DFT results

We ran r2SCAN on the TlCu3Ti2Te5 (041) surface [Cmcm] (remark: perhaps lowered by a distortion) and found that its surface energy per unit area is 0.15 J/m2. When the CsFeTe2 (103) surface [I-4m2] is calculated with r²SCAN+rVV10 (remark: perhaps lowered by a distortion), the surface energy per unit area is 0.52 J/m2. We ran r2SCAN on the Mn2Co3Al (041) surface [Cmmm] and found that its surface energy per unit area is 2.14 J/m2. We ran r2SCAN on the CsK4BaMg8Ga8(NO)F48·2H2O (1-10) surface [P1] (remark: perhaps lowered by a distortion) and found that its surface energy per unit area is 0.63 J/m2. We ran r²SCAN+rVV10 on the (10-2) surface of Ag4SeS [P21] and found that its surface energy per unit area is 0.60 J/m2. When the BaGeIrO6 (10-12) surface [P-31c] is calculated with r2SCAN, the surface energy per unit area is 0.65 J/m2. When the Cr2Mn3H5 (10-3) surface [C2/m] is calculated with r2SCAN, the surface energy per unit area is 1.41 J/m2. We ran r2SCAN on the Nb2V4O9 (10-1) surface [P1] and found that its surface energy per unit area is 1.45 J/m2.